When tetragonal VCr7 (space group P4/mmm, #123) is calculated with vdW-DF-cx, the electronic density of states near the Fermi level (within about 0.2 eV) is 0.589 states/eV per atom.
When orthorhombic In2Al2NAs3 (space group Pmm2, #25) (uniaxial [001] strain of +1%) is calculated with r²SCAN, the electronic density of states near the Fermi level (within about 0.2 eV) is 0.021 states/eV per atom, the strain energy is 0.370 meV/atom and the uniaxial stress (+ tensile, − compressive) is 0.621 GPa.
When trigonal MoCr3Al2C2 (space group P3m1, #156) is calculated with TM, the electronic density of states near the Fermi level (within about 0.2 eV) is 0.720 states/eV per atom.
We ran rVV10 on monoclinic Hf2WCr2Mo (space group C2/m, #12) and found that its electronic density of states near the Fermi level (within about 0.2 eV) is 0.560 states/eV per atom.
We ran GGA-PBEsol on Ni2Pd2Cu (space group Cmcm) and found that its electronic density of states near the Fermi level (within about 0.2 eV) is 1.361 states/eV per atom, its spin polarisation of the electronic states near the Fermi level is -68.96 % and its maximum atom-resolved spin moment is 0.752 μ_B.
We ran HSE06 on tetragonal HfNi4S4 (space group I-42m, #121) ((110) plane strained biaxially by +1%) and found that its electronic density of states near the Fermi level (within about 0.2 eV) is 0.568 states/eV per atom, its strain energy is 0.821 meV/atom and its average of the two in-plane principal stresses (tension taken as positive) is 0.830 GPa.
We ran v2-sregTM on monoclinic Ba2Mg2AgAu3Zn2 (space group C2, #5) and found that its electronic density of states near the Fermi level (within about 0.2 eV) is 0.455 states/eV per atom.
We ran GGA-PBEsol on Ta3Co5 (space group Cmmm) (at 8 GPa) and found that its electronic density of states near the Fermi level (within about 0.2 eV) is 0.891 states/eV per atom.
We ran OFR2 on cubic TiOsFeAl (space group F-43m, #216) ((001) plane strained biaxially by +3.6%) and found that its electronic density of states near the Fermi level (within about 0.2 eV) is 0.780 states/eV per atom, its Fermi velocity averaged over the Fermi surface is 2.419 10⁵ m/s, its spin polarisation of the electronic states near the Fermi level is -74.05 %, its maximum atom-resolved spin moment is 1.076 μ_B, its strain energy is 33.64 meV/atom and its average of the two in-plane principal stresses (tension taken as positive) is 11.25 GPa.
When orthorhombic Nb3BC3 (space group Imm2, #44) is calculated with BEEF-vdW, the electronic density of states near the Fermi level (within about 0.2 eV) is 0.364 states/eV per atom.
When Cd3Sn2Se2Te3 (space group C2/m) (+1.5% biaxial strain in the (001) plane) is calculated with r2SCAN-L, the electronic density of states near the Fermi level (within about 0.2 eV) is 0.064 states/eV per atom.
When orthorhombic ZrNbSiGe (space group Pmmm, #47) ((100) plane strained biaxially by +1%) is calculated with optB88-vdW, the electronic density of states near the Fermi level (within about 0.2 eV) is 0.581 states/eV per atom and the Fermi velocity averaged over the Fermi surface is 5.230 10⁵ m/s.
When 1T-ZrTe2 is calculated with r2SCAN+D3(BJ), the electronic density of states near the Fermi level (within about 0.2 eV) is 0.222 states/eV per atom, the Fermi velocity averaged over the Fermi surface is 3.937 10⁵ m/s, the Hill-averaged shear modulus G_H is 20.48 GPa, the modulus of elasticity (Hill average) is 49.03 GPa, the elastic stiffness c11 is 75.59 GPa and the elastic stiffness c12 is 15.11 GPa.
When tetragonal Ti2TaMoCu2 (space group P4mm, #99) is calculated with vdW-DF3-opt1, the electronic density of states near the Fermi level (within about 0.2 eV) is 0.753 states/eV per atom.
In the lab, CoPd3 (phase not stated) at ambient pressure shows an ordered moment of 2 μB (for Co, neutron diffraction). We ran HSE06 on rhombohedral CoPd3 (space group R-3m, #166) (at 10 GPa) and found that its electronic density of states near the Fermi level (within about 0.2 eV) is 0.386 states/eV per atom, its spin polarisation of the electronic states near the Fermi level is -36.84 % and its maximum atom-resolved spin moment is 2.311 μ_B.
We ran GGA-PBEsol on orthorhombic Pb2CSn (space group Ama2, #40) ((001) plane strained biaxially by +1.5%) and found that its electronic density of states near the Fermi level (within about 0.2 eV) is 0.342 states/eV per atom, its strain energy is 3.199 meV/atom and its average of the two in-plane principal stresses (tension taken as positive) is 1.474 GPa.
We ran r²SCAN on rhombohedral Mg2La2Pt3 (space group R-3m, #166) and found that its electronic density of states near the Fermi level (within about 0.2 eV) is 0.516 states/eV per atom.
When orthorhombic W3Nb (space group Cmcm, #63) (at the lattice parameters of Ta3Nb) is calculated with GGA-PBEsol (remark: doubtful), the electronic density of states near the Fermi level (within about 0.2 eV) is 0.374 states/eV per atom.
We ran GGA-PBEsol on orthorhombic NiCuAl2 (space group Cmme, #67) and found that its electronic density of states near the Fermi level (within about 0.2 eV) is 0.308 states/eV per atom.
When monoclinic SnPt2STe4Se (space group Cm, #8) is calculated with HSE06+D3(BJ), the electronic density of states near the Fermi level (within about 0.2 eV) is 0.097 states/eV per atom.
We ran mBEEF on tetragonal MnFe2PtNi4 (space group P4/mmm, #123) and found that its electronic density of states near the Fermi level (within about 0.2 eV) is 0.719 states/eV per atom, its spin polarisation of the electronic states near the Fermi level is -53.08 % and its maximum atom-resolved spin moment is 3.494 μ_B.
We ran LDA on trigonal Nb2MoSe4Te2 (space group P3m1, #156) (uniaxial [1-100] strain of -1.5%) and found that its electronic density of states near the Fermi level (within about 0.2 eV) is 0.797 states/eV per atom.
We ran GGA-PBEsol on MgZr3Ir2NiZn2 (space group Amm2) and found that its electronic density of states near the Fermi level (within about 0.2 eV) is 0.682 states/eV per atom, its Hill-averaged shear modulus G_H is 49.04 GPa, its modulus of elasticity (Hill average) is 132.2 GPa, its Poisson's ratio from the Hill-averaged bulk and shear moduli is 0.348, its polycrystalline longitudinal sound velocity is 4.669 km/s and its isotropic aggregate V_S is 2.255 km/s.
We ran AM05 on Fe5Pb (space group P4/mmm) and found that its electronic density of states near the Fermi level (within about 0.2 eV) is 0.866 states/eV per atom, its spin polarisation of the electronic states near the Fermi level is -51.30 % and its maximum atom-resolved spin moment is 2.634 μ_B.
We ran r²SCAN on tetragonal Mn2GeSn (space group P4/mmm, #123) (remark: not the ground state) and found that its electronic density of states near the Fermi level (within about 0.2 eV) is 0.663 states/eV per atom, its Fermi velocity averaged over the Fermi surface is 3.808 10⁵ m/s, its spin polarisation of the electronic states near the Fermi level is -39.65 % and its maximum atom-resolved spin moment is 2.783 μ_B.
When Mo2FeB2 (space group P4/mbm) is calculated with GGA-PBEsol, the electronic density of states near the Fermi level (within about 0.2 eV) is 0.527 states/eV per atom, the spin polarisation of the electronic states near the Fermi level is -37.42 %, the maximum atom-resolved spin moment is 1.600 μ_B and the orbital magnetic moment of the most magnetic element is 0.053 μ_B.
We ran mTASK on monoclinic In4CaBi2 (space group C2/m, #12) and found that its electronic density of states near the Fermi level (within about 0.2 eV) is 0.439 states/eV per atom.
We ran HSE12s+SOC on cubic GaPbBi2 (space group Fm-3m, #225) (remark: doubtful) and found that its electronic density of states near the Fermi level (within about 0.2 eV) is 0.489 states/eV per atom and its Fermi velocity averaged over the Fermi surface is 9.151 10⁵ m/s.
When A15 Nb3Sn (-3% (110) biaxial strain, out-of-plane dimension fixed) is calculated with GGA-PBEsol (remark: doubtful: the cells may differ in a second way, such as a distortion that only some of them made, so their differences needn't come from the stated change), the electronic density of states near the Fermi level (within about 0.2 eV) is 1.276 states/eV per atom.
When ZrTaSTe3 (space group P3m1) is calculated with optB88-vdW, the electronic density of states near the Fermi level (within about 0.2 eV) is 0.691 states/eV per atom.
We ran LDA on Ba2Mn2Rh2As3P (space group C2) and found that its electronic density of states near the Fermi level (within about 0.2 eV) is 0.586 states/eV per atom.
When orthorhombic Ti3Nb2Ru3 (space group Cmmm, #65) (applied [010]–[100] shear of +4.5%) is calculated with vdW-DF-cx, the electronic density of states near the Fermi level (within about 0.2 eV) is 0.728 states/eV per atom.